Computed values

Calculations on Hf2Zr6ON in I4/mmm with DFT (r2SCAN) yield a calculated electronic band gap of 0.00 eV.